Within r2SCAN+rVV10, polar orthorhombic (Pca21) HfO2 with Mg on 6.25% of the cation sites and Nb on 12.5% of the cation sites (stress-free, one quasi-random Hf26Nb4Mg2O64 cell) is found to have an average low-frequency dielectric constant at constant strain of 23.2, an ε11^S (static, a = long axis) of 20.5, a static dielectric constant along b at fixed strain of 24.9 and a static relative permittivity εr along the polar c-axis at constant strain of 24.0.
Within r2SCAN+rVV10 with PBEsol's Born charges and ε∞, anatase TiO2 with 1 Er for Ti and 1 F for O in 16 formula units (lowest arrangement found, stress-free, space group Pm, the ideal anatase cell's axes a ≤ b, single domain at 0 K and fixed strain) (remark: this method missed its lab check; functionals disagree over twofold along one direction; functionals disagree on whether it's polar; the cell is polar, so this may be a frozen ferroelectric's response) is found to have an avg. static dielectric constant κ of 48.8, a static εr (E ∥ a) of 50.4, a static dielectric constant along b of 69.7 and an εc(0) of 26.2.
Ca/W co-doped tetragonal Hf₀.₅Zr₀.₅O₂ (P42/nmc) with 3.12% Ca and 3.12% W on the cation sites (fully relaxed Hf₁₅Zr₁₅CaWO₆₄ supercell, one special quasi-random structure) was studied in r2SCAN+rVV10 (remark: this method missed its lab check; linear only in small fields), where its average low-frequency dielectric constant at constant strain equals 52.7, its smallest principal component of the clamped static dielectric tensor equals 19.9, its intermediate principal static dielectric constant (strain-clamped) equals 61.4 and its highest principal static k value at fixed strain equals 76.8.
Within r2SCAN+rVV10, monoclinic (P21/c) HfO2 with Na on 6.25% of the cation sites and compensating vacancies on 4.69% of the O sites (stress-free, one quasi-random Hf30Na2O61 cell) is found to have an average low-frequency dielectric constant at constant strain of 16.4, a smallest principal component of the clamped static dielectric tensor of 14.2, an intermediate principal static dielectric constant (strain-clamped) of 17.2 and a highest principal static k value at fixed strain of 17.9.
Within r2SCAN+rVV10 with PBEsol's Born charges and ε∞, Zn-substituted rocksalt CaO (4 Zn_Ca per 16-f.u. cell) (one quasi-random atomic arrangement, lattice vectors frozen at their stress-free values, symmetry P1, pseudo-cubic axes a, b, c from shortest to longest, one domain at 0 K) (remark: this method missed its lab check; functionals give different space groups; its force constants are noisier than usual) is found to have an avg. static dielectric constant κ of 28.1, a static εr (E ∥ a) of 30.8, a static dielectric constant along b of 31.4 and an εc(0) of 22.0.
Within LDA, Pca2_1 Hf₀.₅Zr₀.₅O₂:(Al,Ti) with 6.25% Al and 3.12% Ti on the cation sublattice and 1.56% charge-compensating V_O on the O sublattice (fully relaxed Zr₁₅Hf₁₄Al₂TiO₆₃ supercell, one special quasi-random structure) is found to have an average low-frequency dielectric constant at constant strain of 25.3, an ε11^S (static, a = long axis) of 20.4, a static dielectric constant along b at fixed strain of 26.7 and a static relative permittivity εr along the polar c-axis at constant strain of 28.8.
Within HSE, polar orthorhombic (Pca21) HfO2 with Ca on 6.25% of the cation sites and W on 6.25% of the cation sites (stress-free, one quasi-random Hf28Ca2W2O64 cell) is found to have an average low-frequency dielectric constant at constant strain of 22.7, an ε11^S (static, a = long axis) of 19.4, a static dielectric constant along b at fixed strain of 24.8 and a static relative permittivity εr along the polar c-axis at constant strain of 23.8.
Within r2SCAN+rVV10, polar orthorhombic (Pca21) ZrO2 with Y on 3.12% of the cation sites and H on 1.56% of the anion sites (stress-free, one quasi-random Zr31YO63H cell) is found to have an average low-frequency dielectric constant at constant strain of 24.9, an ε11^S (static, a = long axis) of 21.1, a static dielectric constant along b at fixed strain of 26.4 and a static relative permittivity εr along the polar c-axis at constant strain of 27.0.